Computed values

[DFT (LDA)] vacancy-compensated Be-doped Hf0.5Zr0.5O2 (monoclinic, P21/c) with 6.25% Be on cation sites and 3.12% vacancies on O sites, 0 GPa, Hf15Zr15Be2O62 quasirandom supercell, single configuration: εr^S (static, mean) = 17.0, lowest principal clamped static permittivity ε^S = 14.6, middle eigenvalue of the static dielectric tensor at fixed strain = 17.6, maximum principal static dielectric constant, strain-clamped = 18.9
[PBE0-D3(BJ)//ωB97X-D3(BJ)] the gas-phase dissociative electron attachment e⁻ + HfCl2(OH)2 → HfCl(OH)2⁻ + Cl (remark: not checked against measurements): 0 K thermochemical threshold energy = 4.56 eV